Computed values

crystal, space group, system, theory, remark, result
SnGe7Se8, "Cm, no. 8", -, r²SCAN+rVV10, -, volume 24.2 Å^3/atom
GaZn3Sr, "I4mm, no. 107", "neutral strontium vacancy defect (VSr), 25-site supercell", GGA-PBEsol, -, electronic DOS in a window of about ±0.4 eV centered on the Fermi energy 0.443 states/eV per atom
Hf2SnS4Se2, P-3m1, "Te substituting for Se, 1 in 8", HSE06+D3(BJ), -, substitutional energy 0.78 eV
Ga3HgAgBa, "P6_3/mmc, no. 194", -, HSE, -, shear sound speed (polycrystalline) 1.811 km/s; Debye temperature Θ_D from the average sound velocity 211.5 K
Cu2ZnSiSSe3, P1, "neutral Se vacancy (site 1 of 2), 40-atom cell", evGW0@r²SCAN, -, calculated energy gap between occupied and unoccupied states 0.960 eV
UPTe (100) surface, "I4/mmm, no. 139", film 4.0 angstroms in thickness, r²SCAN, -, electronic DOS in a window of about ±0.2 eV centered on the Fermi energy 0.675 states/eV per atom; electron spin polarization in an energy window around E_F 87.63 %; largest on-site spin moment 2.448 μ_B
Al2Ga4N3As3, "R3, no. 146", -, SevenNet-l3i5 (machine-learned potential), -, heat of formation -0.28 eV per atom
InAg5Sr (100) surface, "I-4m2, no. 119", film 3.6 angstroms in thickness, r²SCAN+D4, -, vacuum work function 4.25 eV
Ni5PdFe4, "Pmmm, no. 47", -, r²SCAN, -, longitudinal sound velocity v_l (polycrystalline) 5.784 km/s; shear sound speed (polycrystalline) 2.985 km/s; Debye temperature Θ_D from the average sound velocity 440.1 K
Fe3TiC, "Pm-3m, no. 221", "tungsten atom occupying a titanium lattice site (WTi), sublattice concentration 1/8", HSE, -, electronic DOS in a window of about ±0.4 eV centered on the Fermi energy 0.257 states/eV per atom
RuCr3 (110) surface, "P4/mmm, no. 123", film 8.0 angstroms in thickness, r²SCAN+rVV10, "doubtful: the run may have ended in a false, metastable or unconverged electronic or spin state", vacuum work function 4.53 eV
YScO4, Cm, "(010) surface, 7.1 Å film", HSE, -, calculated min. direct gap 4.106 eV